Computed values

cubic double perovskite strontium aluminum tantalate, (110) biaxial strain, ε_∥ = +1.5%, ε_⊥ = 0 by GGA-PBEsol -> strong-absorption onset (α = 10 μm⁻¹) 4.304 eV, spectral reflectance at 589 nm 14.91 %, real part of the complex refractive index at 589 nm 2.258, absorption index k at 589 nm 0.000, real part of the complex refractive index at 193 nm 2.012, absorption index k at 193 nm 0.669
Rh2NiCuAl4 [Amm2], at 10 GPa by SevenNet-l3i5 (machine-learned potential) -> average volume per atom 12.5 Å^3/atom
BiTe [Fm-3m], +1.5% biaxial strain in the (001) plane, other dimensions held by GGA-PBEsol -> computed band gap 0.00 eV
tetragonal RbMg₄Sb₃ [P4/mmm] by AM05 -> electron effective mass 0.37 m_0
orthorhombic La₃Se₂S [Immm] by optB88-vdW -> computed band gap 0.00 eV
hexagonal Ru₉Pt [P6̄m2] by PET-OMat-S (machine-learned potential) -> polycrystalline shear modulus in the Voigt-Reuss-Hill approximation 153.7 GPa, aggregate Young's modulus Y (VRH) 391.4 GPa, C11 514.5 GPa, C12 177.8 GPa, C13 162.9 GPa, C33 559.4 GPa
C10H8N2 [P21/c] by HSE06+D3(BJ) -> computed band gap 4.08 eV
MgV2O4 [Cmcm] by GGA-PBEsol (remark: not the ground state) -> incompressibility 202 GPa